First-principles data

formula & symmetry & system & theory & remark & result \\
\hline
diamond cubic Si & Fd$\bar{3}$m, cubic & defect pair of a sulfur substitutional and a sulfur substitutional, net magnetization 0 μB (q = +2), 1 μB (q = +1) & DD-r2SCAN & such barriers missed their lab check, and real ones can be far lower & nonradiative electron capture barrier in the Marcus approximation, charge state +2 before capture 1.78 eV \\
4H-SiC & P63mc & B on C's site next to interstitial H, on the quasi-cubic site of C, net spin 1 μB at charge -1 and 0 μB at charge -2 & HISS & one charge is never the lowest (negative U); the pair isn't bound at some charges; one vibration describes it poorly; from an extrapolated curve; such barriers missed their lab check, and real ones can be far lower & nonradiative electron capture barrier in the Marcus approximation, charge state -1 before capture 0.03 eV \\